Calculated properties

RPBE//r2SCAN+rVV10 predicts that the reaction O-H* + SiH3(NiPr2) → O-SiH3* + HNiPr2 (first ligand exchange) on hydroxylated m-HfO2 ((-111)) with surface densities of 2.3 terminal OH, 2.3 bridging OH and 2.3 H2O per nm² (lateral cell area of 1.31 nm²) (remark: r2SCAN+rVV10 missed its lab check on barriers; a higher saddle may lie on the way; the by-product is still bonded; the path ends above the lowest product, and the step's own rise may be far lower) has an overall activation energy, largest rise from any state to a later one, with desorption included of 1.73 eV.

RPBE//r2SCAN+rVV10 predicts that the ligand transfer F* + SiBr4 → Br* + SiFBr3, which hands Br to a top Sc atom (originally bonded to 5 F) on five-coordinate site of ScF3(100) (A = 1.62 nm² per surface cell) (remark: r2SCAN+rVV10 missed its lab check on barriers; a more strongly bound state lies off this path) has an overall energy barrier, desorption included (largest energy rise from any state to any later state) of 0.89 eV.

HSE06-D3(BJ)//r2SCAN+rVV10 gives the etch step (*O)3Si(CH3) + HF(g) + HF(g) → (*O)2SiF(CH3) + *OH + HF(g) (HF breaking the Si-O back bond, with a second HF as the proton's relay) on (101) α-cristobalite SiO2 bearing 4.9 CH3 groups bonded to Si per nm² (1.63 nm² slab model) (remark: r2SCAN+rVV10 missed its lab check on barriers; a better way to the gas may need less; a higher saddle may lie on the way; the saddle covers only a later part of the step) an overall activation energy (maximum energy rise from any state to any later state, desorption included) of 1.48 eV.

r2SCAN+rVV10 on rescaled rev-vdW-DF2 geometries gives migration of the O atom deeper into Ru at its (0001) surface (O coverage 15.7 nm⁻² (9 per cell), least strongly bound atom, lowest-energy adsorption site → lowest-energy subsurface site (depth ≤ 2.15 Å), others stay on the surface) (remark: not checked against measurements) an overall ΔE‡ (no ZPE correction) of 5.08 eV.

BEEF-vdW on rescaled rev-vdW-DF2 geometries predicts that inward diffusion of O at the Ni/Si-terminated NiSi(010) surface (axes b < a < c, the most weakly bound atom of an adsorbed layer of 5.2 O atoms/nm² (3 per cell), with the others left on the surface, from its most stable site on the surface to that up to 2.15 Å deep) (remark: not checked against measurements; a lower route may have been missed) has an overall ΔE‡ (no ZPE correction) of 2.23 eV.

rev-vdW-DF2 gives outward diffusion of P at the Si-terminated hexagonal MoSi2(10-11) surface (1.4 P atoms/nm², from its most stable site up to 2.15 Å deep to that on the surface) (remark: not checked against measurements; a host atom moved far off its site; metastable, as a structure with a displaced host atom lies over 1 eV lower; the saddle leads to a state with a displaced host atom) an overall ΔE‡ (no ZPE correction) of 0.70 eV, a change in the energy barrier on including zero-point energy of -0.02 eV and a preexponential factor A at 300 °C of 6.5e+12 s⁻¹.

rev-vdW-DF2 predicts that O in-diffusion at Si-terminated IrSi(011) (cell axes with b < a < c, weakest-bound atom of 10.2 O/nm² adsorbed (8 per cell), the other adatoms kept on the surface, from the most stable surface site into the most stable site within the top 2.15 Å) (remark: not checked against measurements; the layer reconstructs the surface, and other reconstructions may be lower; a whole plane shifted sideways, so it may depend on the slab's size; the highest saddle may be that of a move along the surface; the saddle leads to a state with a displaced host atom) has an overall ΔE‡ (no ZPE correction) of 2.76 eV, a change in the energy barrier on including zero-point energy of -0.03 eV and a preexponential factor A at 300 °C of 7e+12 s⁻¹.

BEEF-vdW on rescaled rev-vdW-DF2 geometries predicts that migration of the P atom deeper into Mo at its (111) surface (1.9 P/nm², surface → subsurface (2.15–4.3 Å), most stable sites) (remark: not checked against measurements; run without spin, though it may be magnetic; the saddle leads to a state with a displaced host atom) has an overall ΔE‡ (no ZPE correction) of 5.62 eV.

rev-vdW-DF2//r2SCAN+rVV10 gives the etch step *Ti + *OH + HCl(g) → *Ti-Cl + H2O(g) (HCl turning OH into H2O; once the site has reacted with 1 HCl) on bare anatase TiO2(101) (1.16 nm² cell) (remark: not checked against measurements; a higher saddle may lie on the way; the barrier may be largely the molecule's release from another site) an overall energy barrier, desorption included (largest energy rise from any state to any later state) of 0.67 eV.

RPBE//r2SCAN+rVV10 predicts that the ligand transfer F* + Ga(NMe2)3 → NMe2* + GaF(NMe2)2, which hands NMe2 to a top Zr atom (originally bonded to 6 F) on β-phase ZrF4(100) (A = 1.54 nm² per surface cell) (remark: r2SCAN+rVV10 missed its lab check on barriers; a lower path may exist; a more strongly bound state lies off this path) has an overall energy barrier, desorption included (largest energy rise from any state to any later state) of 0.81 eV.

RPBE on rescaled rev-vdW-DF2 geometries predicts that inward diffusion of N at the Al-terminated γ-TiAl(110) surface (indices of the four-atom cell, 1.5 N atoms/nm², from its most stable site up to 2.15 Å deep to that 2.15 to 5 Å deep) (remark: not checked against measurements) has an overall ΔE‡ (no ZPE correction) of 2.28 eV.